Simulation summary

HISS run on Sc5S7 (C2/m), neutral S vacancy defect (site 2 of 4), periodic cell with 36 atoms finished: DOS within ~0.4 eV of EF = 0.177 states/eV per atom
r2SCAN+rVV10 run on Ca4Mg (I4/m) finished: enthalpy of formation = -0.01 eV per atom
r2SCAN+SOC run on (11-20) Hf4InC2Sb surface (P-6m2), film 5.0 angstroms in thickness finished: DOS within ~0.2 eV of EF = 0.497 states/eV per atom
hybrid DFT (HSE06) run on ScGa2N3 (Cmc21) finished: V/N = 12.3 Å^3/atom
EV93 run on PtSiS (Pca21) finished: calculated band-gap energy = 1.40 eV
TM run on Ta3W13 (Amm2) finished: DOS within ~0.4 eV of EF = 0.384 states/eV per atom
HSE12s run on BaLa3, (11-20) surface slab, about 11 Å thick, with europium in place of the outermost barium finished: vacuum work function = 2.82 eV
hybrid DFT (HSE06) run on (100) AuSbS2 surface (P-1), film 10.7 angstroms in thickness (remark: doubtful: it includes the strain energy of another functional's geometry) finished: surface formation energy = 0.09 J/m^2
DFT (r2SCAN) run on Fe3Ge (Pm-3m), Fe-site Ni, 1 of 24 replaced finished: a-axis lattice constant = 3.662 Å, average nearest-neighbor distance at the 12-coordinate dopant site = 2.578 Å, relative change in volume per atom = -0.314 %
DFT (r2SCAN) run on Sr2FeNiO6 (Fm-3m), Fe-site Cu, 1 of 4 replaced (remark: doubtful) finished: spin polarization near the Fermi level = -18.74 %, cell spin magnetic moment = 13.12 μ_B
DFT (r2SCAN) run on Ba2MgGa4Al3 (C222), Ga-site Ge (site 3 of 3), 1 of 12 replaced finished: a-axis lattice constant = 6.454 Å, b = 6.483 Å, lattice constant c = 11.14 Å, average nearest-neighbor distance at the 5-coordinate dopant site = 2.742 Å, relative change in volume per atom = -0.311 %
vdW-DF3-opt1 run on La3Ag3In (P-1) finished: DOS within ~0.4 eV of EF = 1.077 states/eV per atom